Simulation summary

Calculations on La3Mg2Sn4 (space group C2/m) with r2SCAN meta-GGA yield a stiffness coefficient c44 of 30.7 GPa, a stiffness coefficient c55 of 24.0 GPa, a stiffness coefficient c66 of 50.5 GPa, a stiffness coefficient c15 of 3.2 GPa, a stiffness coefficient c25 of 2.9 GPa and a stiffness coefficient c35 of -7.4 GPa.